First-principles data

We ran DFT-r2SCAN on Ni6GeTe2 (space group I4mm) and found that its elastic modulus C33 is 170.5 GPa, its elastic modulus C44 is 67.71 GPa, its Poisson's ratio from the Hill-averaged bulk and shear moduli is 0.328, its polycrystalline longitudinal sound velocity is 4.645 km/s, its transverse wave speed cT in a polycrystalline solid is 2.350 km/s and its Debye temperature derived from elastic moduli is 322.6 K.
When Bi2PoSe2 (space group R3m) is calculated with rVV10, the elastic modulus C33 is 51.11 GPa, the elastic modulus C44 is 25.53 GPa and the Poisson's ratio from the Hill-averaged bulk and shear moduli is 0.271.
We ran DFT-PBEsol on ScTi2PtN (space group I4/mcm) and found that its elastic modulus C33 is 306.6 GPa, its elastic modulus C44 is 89.96 GPa, its Poisson's ratio from the Hill-averaged bulk and shear moduli is 0.284, its polycrystalline longitudinal sound velocity is 6.228 km/s, its transverse wave speed cT in a polycrystalline solid is 3.423 km/s and its Debye temperature derived from elastic moduli is 469.8 K.
When Lu6IrO12 (space group R-3) is calculated with DFT-r2SCAN, the elastic modulus C33 is 277.9 GPa, the elastic modulus C44 is 84.23 GPa, the largest atomic spin magnetic moment is 1.380 μ_B, the Poisson's ratio from the Hill-averaged bulk and shear moduli is 0.304, the polycrystalline longitudinal sound velocity is 5.173 km/s and the transverse wave speed cT in a polycrystalline solid is 2.743 km/s.
When Ca4Ag2AuBi (space group R-3m) is calculated with HISS, the elastic modulus C33 is 47.51 GPa, the elastic modulus C44 is 19.98 GPa, the Poisson's ratio from the Hill-averaged bulk and shear moduli is 0.286, the polycrystalline longitudinal sound velocity is 3.192 km/s, the transverse wave speed cT in a polycrystalline solid is 1.747 km/s and the Debye temperature derived from elastic moduli is 193.4 K.
When MgAg2SiTe4 (space group I-42m) is calculated with DFT-r2SCAN, the elastic modulus C33 is 54.95 GPa, the elastic modulus C44 is 19.13 GPa, the Poisson's ratio from the Hill-averaged bulk and shear moduli is 0.352, the polycrystalline longitudinal sound velocity is 3.490 km/s, the transverse wave speed cT in a polycrystalline solid is 1.667 km/s and the Debye temperature derived from elastic moduli is 177.2 K.
We ran DFT-PBEsol on Hf4SnGe (space group P4/mcc) and found that its elastic modulus C33 is 244.4 GPa, its elastic modulus C44 is 98.66 GPa, its Poisson's ratio from the Hill-averaged bulk and shear moduli is 0.248, its polycrystalline longitudinal sound velocity is 4.383 km/s, its transverse wave speed cT in a polycrystalline solid is 2.537 km/s and its Debye temperature derived from elastic moduli is 307.9 K.
When LaPtAuAl2 (space group P4/nmm) is calculated with DFT-PBEsol, the elastic modulus C33 is 161.1 GPa, the elastic modulus C44 is 39.63 GPa, the Poisson's ratio from the Hill-averaged bulk and shear moduli is 0.391, the polycrystalline longitudinal sound velocity is 3.945 km/s, the transverse wave speed cT in a polycrystalline solid is 1.672 km/s and the Debye temperature derived from elastic moduli is 208.1 K.
We ran DFT-PBEsol on TaAu5 (space group P4/mmm) and found that its elastic modulus C33 is 217.6 GPa, its elastic modulus C44 is 55.22 GPa, its Poisson's ratio from the Hill-averaged bulk and shear moduli is 0.398, its polycrystalline longitudinal sound velocity is 3.544 km/s, its transverse wave speed cT in a polycrystalline solid is 1.462 km/s and its Debye temperature derived from elastic moduli is 191.5 K.
We ran rVV10 on CaFAt (space group P4/nmm) and found that its elastic modulus C33 is 30.71 GPa, its elastic modulus C44 is 10.85 GPa and its Poisson's ratio from the Hill-averaged bulk and shear moduli is 0.262.
We ran DFT-PBEsol on Hf5In (space group P-62m) and found that its elastic modulus C33 is 202.4 GPa, its elastic modulus C44 is 56.86 GPa, its Poisson's ratio from the Hill-averaged bulk and shear moduli is 0.276, its polycrystalline longitudinal sound velocity is 3.851 km/s, its transverse wave speed cT in a polycrystalline solid is 2.144 km/s and its Debye temperature derived from elastic moduli is 256.1 K.
When Ba3YHf2O9 (space group P-3m1) is calculated with DFT-PBEsol, the elastic modulus C33 is 219.5 GPa, the elastic modulus C44 is 92.80 GPa and the Poisson's ratio from the Hill-averaged bulk and shear moduli is 0.267.
When Co5GaAl4 (space group P4/mmm) is calculated with DFT-PBEsol, the elastic modulus C33 is 303.7 GPa, the elastic modulus C44 is 147.3 GPa, the Poisson's ratio from the Hill-averaged bulk and shear moduli is 0.255, the polycrystalline longitudinal sound velocity is 7.083 km/s, the transverse wave speed cT in a polycrystalline solid is 4.063 km/s and the Debye temperature derived from elastic moduli is 599.1 K.
We ran DFT-HSE06 on SrGa2S4 (space group I422) and found that its elastic modulus C33 is 118.3 GPa, its elastic modulus C44 is 21.20 GPa, its Poisson's ratio from the Hill-averaged bulk and shear moduli is 0.236, its polycrystalline longitudinal sound velocity is 4.273 km/s, its transverse wave speed cT in a polycrystalline solid is 2.513 km/s and its Debye temperature derived from elastic moduli is 287.7 K.
When Sr3NiAl3Ge2 (space group P-62m) is calculated with DFT-HSE06, the elastic modulus C33 is 114.5 GPa, the elastic modulus C44 is 55.16 GPa and the Poisson's ratio from the Hill-averaged bulk and shear moduli is 0.227.
When Nb2Rh (space group I4/mcm) is calculated with DFT-PBEsol, the elastic modulus C33 is 374.5 GPa, the elastic modulus C44 is 67.27 GPa, the Poisson's ratio from the Hill-averaged bulk and shear moduli is 0.361, the polycrystalline longitudinal sound velocity is 5.678 km/s, the transverse wave speed cT in a polycrystalline solid is 2.645 km/s and the Debye temperature derived from elastic moduli is 346.8 K.
When IrNi3Se8 (space group P-3m1) is calculated with rVV10, the elastic modulus C33 is 65.27 GPa, the elastic modulus C44 is 13.61 GPa and the Poisson's ratio from the Hill-averaged bulk and shear moduli is 0.314.
When Ag3Cu (space group P4/nmm) is calculated with DFT-PBEsol, the elastic modulus C33 is 145.8 GPa, the elastic modulus C44 is 58.55 GPa, the Poisson's ratio from the Hill-averaged bulk and shear moduli is 0.366, the polycrystalline longitudinal sound velocity is 4.117 km/s, the transverse wave speed cT in a polycrystalline solid is 1.890 km/s and the Debye temperature derived from elastic moduli is 255.2 K.
When Ti2Ta2Ru3Cu (space group R3m) is calculated with DFT-PBEsol, the elastic modulus C33 is 340.2 GPa, the elastic modulus C44 is 47.96 GPa, the Poisson's ratio from the Hill-averaged bulk and shear moduli is 0.389, the polycrystalline longitudinal sound velocity is 5.134 km/s, the transverse wave speed cT in a polycrystalline solid is 2.185 km/s and the Debye temperature derived from elastic moduli is 299.8 K.
When Hf2Ni2AlAs (space group I-42d) is calculated with DFT-r2SCAN, the elastic modulus C33 is 253.7 GPa, the elastic modulus C44 is 84.60 GPa, the Poisson's ratio from the Hill-averaged bulk and shear moduli is 0.255, the polycrystalline longitudinal sound velocity is 5.211 km/s, the transverse wave speed cT in a polycrystalline solid is 2.987 km/s and the Debye temperature derived from elastic moduli is 386.6 K.
We ran DFT-PBEsol on CoPdPt2Se6 (space group R-3) and found that its elastic modulus C33 is 64.75 GPa, its elastic modulus C44 is 17.98 GPa, its Γ-point frequency of the computational cell's topmost phonon branch is 241.9 cm^-1, its mixing energy relative to CoPd3Se6 and CoPt3Se6 in the R-3 structure is -42.58 meV per atom, its Poisson's ratio from the Hill-averaged bulk and shear moduli is 0.333 and its polycrystalline longitudinal sound velocity is 3.404 km/s.
We ran DFT-PBEsol on NbNi3 (space group R-3m) and found that its elastic modulus C33 is 372.8 GPa, its elastic modulus C44 is 70.59 GPa, its Poisson's ratio from the Hill-averaged bulk and shear moduli is 0.327, its polycrystalline longitudinal sound velocity is 6.152 km/s, its transverse wave speed cT in a polycrystalline solid is 3.119 km/s and its Debye temperature derived from elastic moduli is 455.6 K.
When Sc2ZrAlC (space group P4/mmm) is calculated with DFT-r2SCAN, the elastic modulus C33 is 296.3 GPa, the elastic modulus C44 is 86.85 GPa, the Poisson's ratio from the Hill-averaged bulk and shear moduli is 0.181, the polycrystalline longitudinal sound velocity is 7.835 km/s, the transverse wave speed cT in a polycrystalline solid is 4.889 km/s and the Debye temperature derived from elastic moduli is 609.0 K.
When BaHfAs2 (space group P63/mmc) is calculated with DFT-PBEsol, the elastic modulus C33 is 130.2 GPa, the elastic modulus C44 is 57.98 GPa, the Poisson's ratio from the Hill-averaged bulk and shear moduli is 0.265, the polycrystalline longitudinal sound velocity is 4.002 km/s, the transverse wave speed cT in a polycrystalline solid is 2.263 km/s and the Debye temperature derived from elastic moduli is 255.1 K.
When HfPd4In3 (space group I4/mmm) is calculated with DFT-PBEsol, the elastic modulus C33 is 181.0 GPa, the elastic modulus C44 is 70.84 GPa, the Poisson's ratio from the Hill-averaged bulk and shear moduli is 0.358, the polycrystalline longitudinal sound velocity is 4.275 km/s, the transverse wave speed cT in a polycrystalline solid is 2.011 km/s and the Debye temperature derived from elastic moduli is 261.1 K.
We ran DFT-r2SCAN on MgCo4Ga3 (space group R-3m) and found that its elastic modulus C33 is 351.7 GPa, its elastic modulus C44 is 93.46 GPa, its Poisson's ratio from the Hill-averaged bulk and shear moduli is 0.252, its polycrystalline longitudinal sound velocity is 6.200 km/s, its transverse wave speed cT in a polycrystalline solid is 3.570 km/s and its Debye temperature derived from elastic moduli is 518.8 K.
We ran DFT-PBEsol on Pd3Ge4 (space group R-3m) and found that its elastic modulus C33 is 227.9 GPa, its elastic modulus C44 is 39.76 GPa, its Poisson's ratio from the Hill-averaged bulk and shear moduli is 0.391, its polycrystalline longitudinal sound velocity is 4.428 km/s, its transverse wave speed cT in a polycrystalline solid is 1.874 km/s and its Debye temperature derived from elastic moduli is 244.7 K.
We ran DFT-PBEsol on In6AlAs6Sb (space group R3m) and found that its elastic modulus C33 is 103.9 GPa, its elastic modulus C44 is 23.41 GPa, its Poisson's ratio from the Hill-averaged bulk and shear moduli is 0.296 and its HV (empirical estimate) is 3.926 GPa.
When IrPt4Pd3 (space group I4/mmm) is calculated with DFT-PBEsol, the elastic modulus C33 is 341.3 GPa, the elastic modulus C44 is 105.3 GPa, the Poisson's ratio from the Hill-averaged bulk and shear moduli is 0.352, the polycrystalline longitudinal sound velocity is 4.582 km/s, the transverse wave speed cT in a polycrystalline solid is 2.189 km/s and the Debye temperature derived from elastic moduli is 299.3 K.
We ran DFT-HSE06 on CsKMg2Sb2 (space group P4mm) and found that its elastic modulus C33 is 18.80 GPa, its elastic modulus C44 is 7.87 GPa, its Poisson's ratio from the Hill-averaged bulk and shear moduli is 0.226, its polycrystalline longitudinal sound velocity is 3.024 km/s, its transverse wave speed cT in a polycrystalline solid is 1.800 km/s and its Debye temperature derived from elastic moduli is 181.2 K.
We ran DFT-PBEsol on Mg4Sc5Al (space group P4/mmm) and found that its elastic modulus C33 is 67.51 GPa, its elastic modulus C44 is 64.92 GPa, its Poisson's ratio from the Hill-averaged bulk and shear moduli is 0.263, its polycrystalline longitudinal sound velocity is 6.077 km/s, its transverse wave speed cT in a polycrystalline solid is 3.447 km/s and its Debye temperature derived from elastic moduli is 408.7 K.
We ran DFT-PBEsol on Ba3Mg2In7 (space group R-3m) and found that its elastic modulus C33 is 70.28 GPa, its elastic modulus C44 is 26.53 GPa, its Poisson's ratio from the Hill-averaged bulk and shear moduli is 0.245, its polycrystalline longitudinal sound velocity is 3.411 km/s, its transverse wave speed cT in a polycrystalline solid is 1.982 km/s and its Debye temperature derived from elastic moduli is 214.6 K.